Calculated properties

With HSE06, we obtain for C4H6CdClN2O4P [P-1] an electronic part of the relative permittivity (ε<sub>el</sub>) of 2.89, a refractive index (RI) of 1.70, a birefringence of 0.193, a below-gap reflectance of 0.067 and an α<sub>el</sub> of 18.8 Å³ per formula unit.
Calculations on the nickel aluminum tungsten oxide NiAlW<sub>2</sub>O<sub>8</sub> [P1] with r2SCAN+U and HSE06 yield an electronic part of the relative permittivity (ε<sub>el</sub>) of 5.41, an ε<sub>ion</sub> of 12.1, a refractive index (RI) of 2.33, a birefringence of 0.221, a below-gap reflectance of 0.159 and an α<sub>el</sub> of 17.6 Å³ per formula unit.
With HSE06, we obtain for Cu<sub>2</sub>GeO<sub>3</sub> [Cc] an electronic part of the relative permittivity (ε<sub>el</sub>) of 4.22, a refractive index (RI) of 2.05, a birefringence of 0.102, a below-gap reflectance of 0.119 and an α<sub>el</sub> of 9.22 Å³ per formula unit.
Calculations on the sodium strontium chromium fluoride NaSrCrF<sub>6</sub> [P2<sub>1</sub>/c] with r2SCAN+U and HSE06 yield an electronic part of the relative permittivity (ε<sub>el</sub>) of 2.12, an ε<sub>ion</sub> of 5.99, a refractive index (RI) of 1.46, a birefringence of 0.019, a below-gap reflectance of 0.035 and an α<sub>el</sub> of 8.02 Å³ per formula unit.
Calculations on the palladium gold fluoride PdAu<sub>2</sub>F<sub>6</sub> [P-1] with r2SCAN and r2SCAN+rVV10 yield an electronic part of the relative permittivity (ε<sub>el</sub>) of 6.33, an ε<sub>ion</sub> of 2.01, a refractive index (RI) of 2.52, a birefringence of 1.384, a below-gap reflectance of 0.186 and an α<sub>el</sub> of 19.2 Å³ per formula unit.
Calculations on MgSb2Se4 [C2/m] with HSE06 yield an electronic part of the relative permittivity (ε<sub>el</sub>) of 8.29, a refractive index (RI) of 2.88, a birefringence of 0.655, a below-gap reflectance of 0.235 and an α<sub>el</sub> of 33.6 Å³ per formula unit.
Calculations on Cd5(BO3)3Cl [Cm] with r²SCAN yield an electronic part of the relative permittivity (ε<sub>el</sub>) of 3.58, an ε<sub>ion</sub> of 10.4, a refractive index (RI) of 1.89, a birefringence of 0.088, a below-gap reflectance of 0.095 and an α<sub>el</sub> of 25.0 Å³ per formula unit.
Calculations on Al<sub>4</sub>As<sub>2</sub>O<sub>9</sub> [Pbam] with HSE06 yield an electronic part of the relative permittivity (ε<sub>el</sub>) of 3.28, a refractive index (RI) of 1.81, a birefringence of 0.038, a below-gap reflectance of 0.083 and an α<sub>el</sub> of 17.4 Å³ per formula unit.
Calculations on γ-phosphorus(V) nitride with r²SCAN yield an electronic part of the relative permittivity (ε<sub>el</sub>) of 4.83, an ε<sub>ion</sub> of 4.76, a refractive index (RI) of 2.20, a birefringence of 0.195, a below-gap reflectance of 0.140 and an α<sub>el</sub> of 10.0 Å³ per formula unit.
With r2SCAN+U and HSE06, we obtain for the rubidium manganese fluoride RbMnF<sub>4</sub> [P2<sub>1</sub>/c] an electronic part of the relative permittivity (ε<sub>el</sub>) of 2.30, an ε<sub>ion</sub> of 4.15, a refractive index (RI) of 1.52, a birefringence of 0.020, a below-gap reflectance of 0.042 and an α<sub>el</sub> of 6.64 Å³ per formula unit.
With r²SCAN, we obtain for Al<sub>2</sub>Ga<sub>2</sub>O<sub>9</sub>Sb<sub>2</sub> [Pbam] an electronic part of the relative permittivity (ε<sub>el</sub>) of 3.95, an ε<sub>ion</sub> of 9.90, a refractive index (RI) of 1.99, a birefringence of 0.057, a below-gap reflectance of 0.109 and an α<sub>el</sub> of 21.6 Å³ per formula unit.
With r2SCAN and HSE06, we obtain for the copper magnesium vanadium oxide CuMg<sub>2</sub>V<sub>2</sub>O<sub>8</sub> [P2<sub>1</sub>/c] an electronic part of the relative permittivity (ε<sub>el</sub>) of 3.87, an ε<sub>ion</sub> of 5.21, a refractive index (RI) of 1.97, a birefringence of 0.100, a below-gap reflectance of 0.106 and an α<sub>el</sub> of 16.8 Å³ per formula unit.